First-principles data

Task: estimate the B2GP-PLYP-D3(BJ)//ωB97X-D3(BJ) result for the reaction ZrCl4(g) + e⁻ → ZrCl3⁺(g) + Cl⁻(g) + e⁻ (remark: not checked against measurements).
Answer: reaction threshold energy from thermochemistry at 0 K 9.25 eV

Task: estimate the transition-state theory on optB88-vdW//r2SCAN+rVV10 result for the reaction C3H9Si* + NH3 → C3H11NSi + H* at a full inhibitor layer of (dimethylamino)trimethylsilane (bound by SiMe3(NMe2) + H* → SiC3H9* + C2H7N; 0.7 per nm²) on SiOCH model surface of methylated a-SiO2 (2.8 Si-CH3/nm², 1.4 OH/nm²) (in-plane cell area 1.45 nm², pressure of the gas 10 Pa) (remark: r2SCAN+rVV10 missed its lab check on layers' densities and losses; one patch of a glass that a learned potential made; the slab may have a lower form).
Answer: log10(r_net / s⁻¹) per site at 150 °C, competing reactions neglected -12.2, log10(r_net / s⁻¹) per site at 250 °C, competing reactions neglected -9.8, log10(r_net / s⁻¹) per site at 350 °C, competing reactions neglected -8.2 and log10(r_net / s⁻¹) per site at 450 °C, competing reactions neglected -7.0

Q: What does scalar-relativistic r2SCAN give for the phosphorus–platinum neutral-atom pair in isolation (lowest electronic state found, unrestricted calculation)?
A: The number of excess majority-spin electrons at a distance of 0.25 Å is 1, the number of excess majority-spin electrons at a distance of 0.3 Å is 1, the number of excess majority-spin electrons at a distance of 0.35 Å is 1, the number of excess majority-spin electrons at a distance of 0.4 Å is 1, the number of excess majority-spin electrons at a distance of 0.45 Å is 1 and the number of excess majority-spin electrons at a distance of 0.5 Å is 1.

Q: What does ωB97M-V//ωB97X-D3(BJ) give for the removal of one chlorine atom from an isolated HfHCl molecule to leave HfH (remark: not checked against measurements; spin-contaminated)?
A: The D_0 is 5.19 eV.

Task: estimate the r2SCAN+rVV10 result for the reaction SnCl4(g) → SnCl3* + Cl* (dissociative adsorption; the two halves go to neighbouring atoms of two dimers in one row) at whichever two nearby dimer atoms give the lowest path (bare Ge and bare Ge) on clean Ge(001)-(2×1) surface (surface supercell of 2.56 nm²) (remark: not checked against measurements).
Answer: reaction energy relative to the separated reactants -2.57 eV

Q: What does r2SCAN+rVV10 give for wurtzite AlN with Sc on 41.7% of the cation sites ((0001) film at +3% biaxial strain, one quasi-random Al28Sc20N48 cell, single domain) (remark: functionals disagree widely)?
A: The clamped-ion e33 is -0.18 C/m2 and the e33, ionic part is 4.63 C/m2.

Q: What does r2SCAN+rVV10 give for one H2O molecule in amorphous Y2O3 (at one cell's lowest site, centred 2.11 Å from the nearest atom of the undisturbed glass, closest contact H to O 1.58 Å, at rest) (remark: a learned potential made the glass; bonds of the glass change; for the intact gas, which may also react with the glass)?
A: The harmonic vibrational frequency of the guest's highest mode with the glass atoms frozen is 2890 cm⁻¹, the 2nd highest harmonic frequency of the guest (host atoms fixed) is 2870 cm⁻¹, the 3rd highest harmonic frequency of the guest (host atoms fixed) is 1510 cm⁻¹, the 4th highest harmonic eigenfrequency of the guest with the glass immobilised is 1030 cm⁻¹, the 5th highest harmonic eigenfrequency of the guest with the glass immobilised is 890 cm⁻¹ and the 6th highest harmonic eigenfrequency of the guest with the glass immobilised is 820 cm⁻¹.

Task: estimate the r2SCAN on HSE06 geometries result for a vacancy of Si in HfSiO4 (I41/amd) (charge -1, spin 1/2, about C1 symmetry, nucleus: Hf with 8 O at 1.95 to 2.36 Å, 4.26 Å from the atom with the most spin).
Answer: Voronoi spin population of the atom 0.003 electrons

Q: What does rev-vdW-DF2 give for CHCH(O)CHC adsorbed on Ir(111)?
A: The nearest surface Ir distance from adsorbate C is 1.99 Å, the nearest surface Ir distance from adsorbate O is 1.98 Å, the max. C-C bond length (adsorbate) is 1.56 Å, the longest C-H bond length in the adsorbate is 1.11 Å and the intra-adsorbate C–O bond length is 1.40 Å.

Task: estimate the DFT (r2SCAN) result for an O atom (bonded to 1 In and 2 Ga at 1.85 to 2.09 Å) in amorphous InGaZnO_x (In/Ga/Zn molar ratio 2/3/1) (defect-free quenched configuration #2) (remark: such values missed their lab check; a learned potential made the glass).
Answer: nuclear quadrupole coupling constant C_Q of ¹⁷O 5.04 MHz and electric field gradient asymmetry parameter 0.27

Task: estimate the PBEsol (partly with r2SCAN force constants) + T-matrix and Boltzmann transport result for Ir_Si in diamond cubic Si (charge-neutral, 1 unpaired spin) (remark: the same calculation in r2SCAN missed its lab check; leaves out scattering by the defect's spin or reorientation; rough, as its electronic state depends on the k-points).
Answer: defect density required to reduce the lattice thermal conductivity by 10% at room temperature 8.8e+17 cm^-3 and defect density required to reduce the lattice thermal conductivity by 50% at room temperature 2.9e+19 cm^-3

Q: What does rev-vdW-DF2//r2SCAN+rVV10 give for H2O2/fluorinated rutile-TiO2(110) (F_t 5.2 nm⁻², F_br 5.2 nm⁻²) (undissociated, 0.87 molecules/nm²) (remark: not checked against measurements; depends on the slab's thickness; the surface is metastable, as it has a lower form)?
A: The ΔE_ads (negative means binding) is -0.36 eV.